{"compound": "beta-Si₃N₄", "system": "vacancy–O complex (V_Si–Oᵢ), charge +3, spin 1/2, about C1 symmetry, nucleus: N with 1 N at 1.35 Å and 2 Si at 1.79 to 1.89 Å, 1.35 Å from the atom with the most spin", "method": "r²SCAN on HSE06 geometries", "remark": "in a test radical the isotropic part was over 25% off the all-electron value", "¹⁴N Fermi contact hyperfine constant [MHz]": 12.7, "nitrogen-14 anisotropic hyperfine parameter (A∥ − a)/2 [MHz]": 13.3}
{"compound": "AlN", "system": "O–H complex (O_N–Hᵢ), charge +1, spin 1/2, about Cs symmetry, nucleus: N with 4 Al at 1.87 to 1.90 Å, 2.33 Å from the atom with the most spin, mean of 2 alike", "method": "r²SCAN on HSE06 geometries", "remark": "this charge is never the stable one; in a test radical the isotropic part was over 25% off the all-electron value", "¹⁴N Fermi contact hyperfine constant [MHz]": 10.0, "nitrogen-14 anisotropic hyperfine parameter (A∥ − a)/2 [MHz]": 3.60}
{"compound": "GaN", "system": "Ga interstitial, charge +2, spin 1/2, about C3v symmetry, nucleus: N with 4 Ga at 1.95 to 1.97 Å, 2.73 Å from the atom with the most spin, mean of 3 alike", "method": "DD-PBE0 on HSE06 geometries", "¹⁴N Fermi contact hyperfine constant [MHz]": 33.4, "nitrogen-14 anisotropic hyperfine parameter (A∥ − a)/2 [MHz]": 3.79, "quadrupolar coupling constant CQ for nitrogen-14 [MHz]": 0.57, "spin density integrated over the atom's Voronoi cell [electrons]": 0.080}
{"compound": "Si₂N₂O", "space_group": "Cmc2₁", "system": "Zn atom occupying a Si lattice site, charge 0, spin 1, about C1 symmetry, nucleus: N with 2 Si at 1.66 to 1.67 Å and 1 Zn at 1.92 Å, 3.03 Å from the atom with the most spin", "method": "HSE", "¹⁴N Fermi contact hyperfine constant [MHz]": 6.63, "nitrogen-14 anisotropic hyperfine parameter (A∥ − a)/2 [MHz]": 1.65, "quadrupolar coupling constant CQ for nitrogen-14 [MHz]": -1.86, "quadrupole asymmetry parameter": 0.15, "spin density integrated over the atom's Voronoi cell [electrons]": 0.062, "atomic s spin population ρs (PAW sphere) [electrons]": 0.005}